At the ωB97M-V//r²SCAN+rVV10 level, the ligand transfer F* + Al(CH3)3 → CH3* + AlF(CH3)2, which hands CH3 to a top Hf atom (originally bonded to 5 F and 3 O; already with 1 CH3 in place of as many F) on F-terminated m-HfO2(-111) (18.3 F nm⁻²) (1.31 nm² cell) (remark: not checked against measurements; the starting surface has a lower form; the surface is metastable, as it has a lower form) shows an E_ads before reaction (negative = bound) of -0.82 eV and an E_rxn for the most stable form of the surface found, isolated reactants to isolated products of 0.66 eV.
According to HSE06-D3(BJ)//r²SCAN+rVV10, the reaction SiH3(NiPr2) → SiH3* + NiPr2* (dissociative adsorption) on bare wz-ZnO(10-10) surface (1.34 nm² cell) (remark: not checked against measurements) has an E_ads before reaction (negative = bound) of -1.19 eV.
At the HSE06-D3(BJ)//r²SCAN+rVV10 level, the etch step *AlBr + HBr(g) → *AlBr-Br + H (on 1 N), where Br is shared with Al (HBr splitting its H-Br bond; once the site has reacted with 1 HBr) on bare AlN(10-10) (0.93 nm² cell) (remark: not checked against measurements) shows an adsorption energy E_ads before reaction (negative = exothermic) of -0.99 eV.
According to HSE06-D3(BJ)//r²SCAN+rVV10, the etch step F2(g) → F (on the site's neighbour Si) + F (on the site's own Si), with the surface's Si-Si (the named bond) parted (the first reaction of F2 near the Si-Si chain bond of (*Si)(*SiH)2SiH) on Si(110) with a monolayer of H (one on each outermost Si atom) (1.25 nm² cell) (remark: not checked against measurements; a state is metallic, and so sensitive to the k-mesh; a state may be no true minimum; a structure isn't fully relaxed; its electronic state is in doubt) has an adsorption energy E_ads before reaction (negative = exothermic) of 0.05 eV.